First-principles data

Sr₂PtIn₂As₃ (P-6m2, No. 187) / r2SCAN+rVV10 / net magnetic moment μ: 0.00 μB per atom
MnAl₃Sb₃Se (Pmm2, No. 25) / HSE06 / net magnetic moment μ: 0.00 μB per atom
CaTa₂N₄ (R-3m, No. 166) / rev-vdW-DF2 / net magnetic moment μ: 0.00 μB per atom
ordered Rb₀.₇₅K₀.₂₅Te (Pbam, No. 55) / r2SCAN+rVV10 / net magnetic moment μ: 0.00 μB per atom